- NiO (R-3m), -2% uniaxial strain along [11-20]: PBEsol unit-cell edge length a 2.921 Å, c-axis lattice parameter 7.156 Å, ρ_calc 7.130 g/cm³, mean NN distance 2.052 Å, minimum first-shell distance around Ni 2.052 Å, first-shell Ni bond distance (max.) 2.066 Å; vs measured: unstrained NiO (NaCl type, rhombohedrally distorted, R-3m): a = 4.18 Å; unstrained NiO (trigonal, R-3m): density = 6.79 g/cm³ (296 K, X-ray density)